First-principles data

| compound | system | method | remark | result |
|---|---|---|---|---|
| amorphous oxide of In and Ga in the atomic ratio 1:5 | O atom (bonded to 3 Ga; 2.59 Å from the defect) at an O vacancy with one H 2.2 Å away (charge -1; as H on metal; the missing O was bonded to 3 Ga; the metals nearest to the vacant site are Ga at 1.5 Å, Ga at 1.6 Å, Ga at 2.2 Å, In at 3.2 Å and Ga at 3.4 Å) | r2SCAN meta-GGA | such values missed their lab check; a learned potential made the glass; metals trap two of the electrons, and in HSE06 such forms are almost never as stable as charge +1 | quadrupole coupling C_Q of ¹⁷O 6.12 MHz; field-gradient asymmetry η 0.48 |
| (111)-oriented bixbyite In2O3 with a bare surface | O atom (bonded to H and C) of intact adsorbed HCOOH, coverage 0.56 per nm² | HSE06 ΔSCF on r²SCAN+rVV10 geometries | not checked against measurements; at best metastable, as a reacted form is lower; a bond of the surface opens | core-level O 1s binding-energy shift (relative to O bonded to H and C in gaseous HCOOH) -3.62 eV |
| amorphous SiO2 with a surface OH density of 4.1 nm⁻² | band of the Si-O stretch of OH bonded to Si (mixed with the motion of the slab's own bonds; the lower in wavenumber of 2 such; one mode per cell) at the reacting site before the step O-H* + SiH2I2 → O-SiH2I* + HI, 1.5 nm² cell | r²SCAN+rVV10 | one small patch, and a learned potential made the glass; less sure, as it couples to atoms that were held | share of the named motion in the band 76 % |
| reaction H2* → 2 H* on Ru(10-15) precovered with 1.8 chd per nm² | 1.69 nm² cell, chd: 1,3-cyclohexadiene | harmonic transition-state theory on r²SCAN+rVV10//rev-vdW-DF2 | the same calculation in rev-vdW-DF2 missed its lab check on clean surfaces' barriers | log10 of the backward rate constant in s⁻¹ (300 °C, per site at unit coverages) 6.3; log10 of the reaction probability per collision from the gas (300 °C, if the layer doesn't block it) 0.0 |